Simulation summary

* monoclinic sodium nickel dioxide, at T = 300 K: r2SCAN+U median group velocity vg of the heat carriers in the most thermally resistive direction 2.4 km s⁻¹, κ-weighted median phonon lifetime for transport along the least conductive direction 8.5 ps
* ZnBeS2 in I-42d, no. 122: DFT (r2SCAN) maximum TSM electromechanical coupling k² 0.0 %, highest e31,f under substrate clamping 0.03 C/m², max. energy harvesting FoM 0 GPa
* Ba4PtO6 in R-3c, no. 167, conduction electrons: r2SCAN+SOC S at carrier concentration 1e+18 cm⁻³ and T = 900 K -789 μV K⁻¹, S at carrier concentration 1e+19 cm⁻³ and T = 900 K -591 μV K⁻¹, S at carrier concentration 1e+20 cm⁻³ and T = 900 K -392 μV K⁻¹, S at carrier concentration 1e+21 cm⁻³ and T = 900 K -190 μV K⁻¹
* KMgMnCl6 in C2/c, no. 15: r2SCAN+U+rVV10 K-projected mean phonon frequency 112 cm^-1, Mg-projected mean phonon frequency 241 cm^-1, Mn-projected mean phonon frequency 208 cm^-1, Cl-projected mean phonon frequency 164 cm^-1
* copper selenophosphate in I-42m, no. 121, conduction electrons: r2SCAN+SOC (remark: The undoped crystal's own electrons and holes change the coefficient by 10 μV/K or more up to 10¹⁸ per cm³ at 300 K, up to 10¹⁹ at 600 K and up to 10²⁰ at 900 K, and the second set's often at heavier doping and lower temperature too. Those values hang on the gap, and on giving electrons and holes the same relaxation time. r2SCAN usually makes a gap too narrow. HSE06 gives these bands a gap of 0.89 eV) S at carrier concentration 1e+18 cm⁻³ and T = 600 K -63 μV K⁻¹, S at carrier concentration 1e+19 cm⁻³ and T = 600 K -203 μV K⁻¹, S at carrier concentration 1e+20 cm⁻³ and T = 600 K -161 μV K⁻¹, S at carrier concentration 1e+21 cm⁻³ and T = 600 K -71 μV K⁻¹
* Cu2MgSiTeSe3 in Cm, no. 8: DFT (r2SCAN) maximum TSM electromechanical coupling k² 0.6 %, highest e31,f under substrate clamping 0.21 C/m², max. energy harvesting FoM 0.5 GPa
* GeAsP in P21, no. 4: r2SCAN+rVV10 one-dimensional rms displacement of Ge atoms at 0 K 0.043 Å, one-dimensional rms displacement of As atoms at 0 K 0.043 Å, one-dimensional rms displacement of P atoms at 0 K 0.051 Å
* Ba3Sr2Si2N6 in C2/c, no. 15: DFT (r2SCAN) energy above the convex hull 0.0 meV atom⁻¹, E_coh per atom 4.83 eV per atom, density 5.11 g cm⁻³